Co3Pd2 in P3m1, Ag incorporated on the Pd sublattice (site 2 of 4), 25% Ag by HSE06 => DOS near E_F (about ±0.4 eV) 0.386 states/eV per atom, spin polarization P close to the Fermi level -40.85 %, total spin magnetic moment of the cell 13.77 μ_B, largest single-site spin moment (m_max) 2.370 μ_B
CeNiSb2 in P4/nmm, neutral Ni vacancy, 32-atom cell by PBEsol => DOS near E_F (about ±0.4 eV) 2.151 states/eV per atom
Ta4VMoC4 in P-1 by r2SCAN => DOS near E_F (about ±0.4 eV) 0.554 states/eV per atom
hexagonal close-packed Ru, substitutional Ag impurity, 4.17% Ag by SOGGA11 => DOS near E_F (about ±0.4 eV) 0.880 states/eV per atom
Y2Sc2Sb3Te in Cmmm by SG4 => DOS near E_F (about ±0.4 eV) 0.358 states/eV per atom
Pt4Ag5 in I4/mmm, Zn incorporated on the Pt sublattice, 1 in 12 by r2SCAN-L => DOS near E_F (about ±0.4 eV) 0.505 states/eV per atom
Zr4AlC2Sb in P-6m2 by optB88-vdW => DOS near E_F (about ±0.4 eV) 0.426 states/eV per atom
Zr6IrSn2 in P-62m, In incorporated on the Sn sublattice, 1 in 6 by LDA => DOS near E_F (about ±0.4 eV) 1.039 states/eV per atom
AuCuSi in F-43m, Co substituting for Cu, 1 in 8 by GAM => DOS near E_F (about ±0.4 eV) 0.405 states/eV per atom
Hf2W2C3Si in P6_3/mmc, Nb incorporated on the W sublattice, 8.33% Nb by HSE06 => DOS near E_F (about ±0.4 eV) 0.277 states/eV per atom
Hf2Zr3C2N3 in Cm by SCAN+rVV10 => DOS near E_F (about ±0.4 eV) 0.224 states/eV per atom
InAlPSb in P3m1, neutral Sb antisite on the P site, 36-atom cell by PBEsol => DOS near E_F (about ±0.4 eV) 0.122 states/eV per atom
Si4C in I41/amd, Ge substituting for Si (next to 2 C), 1 in 40 by r2SCAN => DOS near E_F (about ±0.4 eV) 0.081 states/eV per atom
TiMoS4 in P-6m2, Nb substituting for Ti, 11.1% Nb by r2SCAN+D3(BJ) => DOS near E_F (about ±0.4 eV) 0.270 states/eV per atom
Ta3Mo5 in I4mm, neutral Mo antisite on the Ta site (next to 10 Mo and 4 Ta), 32-atom cell by r2SCAN => DOS near E_F (about ±0.4 eV) 0.491 states/eV per atom
Lu3Pd4 in R-3, neutral Lu vacancy, 28-atom cell by HSE06 => DOS near E_F (about ±0.4 eV) 0.357 states/eV per atom
Sc8Si in I4/mmm by PBEsol => DOS near E_F (about ±0.4 eV) 1.548 states/eV per atom
HfWRuC in P-6m2, neutral C interstitial, 32-atom cell by vdW-DF-cx => DOS near E_F (about ±0.4 eV) 0.534 states/eV per atom
Ca3Sn in P6_3/mmc, neutral Sn vacancy, 24-atom cell by r2SCAN+SOC => DOS near E_F (about ±0.4 eV) 0.615 states/eV per atom
Sn2Cd3SeTe4 in I4/mmm by r2SCAN => DOS near E_F (about ±0.4 eV) 0.181 states/eV per atom
SnGe7 in Pm, neutral Sn vacancy (site 1 of 2), 32-atom cell by HSE06 => DOS near E_F (about ±0.4 eV) 0.119 states/eV per atom
WIr2In in P4/mmm, Ag incorporated on the In sublattice, 1 in 8 by r2SCAN+SOC => DOS near E_F (about ±0.4 eV) 0.486 states/eV per atom
TaMoS4 in R3m, Bi incorporated on the Ta sublattice, 1 in 4 by optB86b-vdW => DOS near E_F (about ±0.4 eV) 0.223 states/eV per atom
La2Pt4AlGe3 in P-4m2, neutral Pt vacancy (site 3 of 3), 30-atom cell by r2SCAN+SOC => DOS near E_F (about ±0.4 eV) 0.532 states/eV per atom
BaMg2LaCo in P4/mmm by r2SCAN+SOC => DOS near E_F (about ±0.4 eV) 0.680 states/eV per atom
Ni2AuInSb in P3m1, neutral Ni interstitial, 45-atom cell by r2SCAN => DOS near E_F (about ±0.4 eV) 0.429 states/eV per atom
WAl5 in P6_322, Y incorporated on the W sublattice, 1 in 8 by HSE06 => DOS near E_F (about ±0.4 eV) 0.189 states/eV per atom
Ba3Sr2Sb3 in P6_3/mcm, neutral Sb vacancy, 32-atom cell by HSE06 => DOS near E_F (about ±0.4 eV) 0.404 states/eV per atom
BaZnIn6 in P4/mmm, neutral In vacancy (next to 5 In), 32-atom cell by HSE12s => DOS near E_F (about ±0.4 eV) 0.277 states/eV per atom
WMoVSe6, 2D form by PBEsol (remark: doubtful: the moment doesn't fit the electron count, so bands are partly filled on this k-mesh) => DOS near E_F (about ±0.4 eV) 0.325 states/eV per atom, spin polarization P close to the Fermi level -16.46 %, largest single-site spin moment (m_max) 0.635 μ_B
Sc6Sn2N in Fm-3m, neutral Sc interstitial, 36-atom cell by PBEsol => DOS near E_F (about ±0.4 eV) 1.000 states/eV per atom
Hf4FePt in P4/mcc, neutral O interstitial, 24-atom cell by r2SCAN+rVV10 => DOS near E_F (about ±0.4 eV) 0.869 states/eV per atom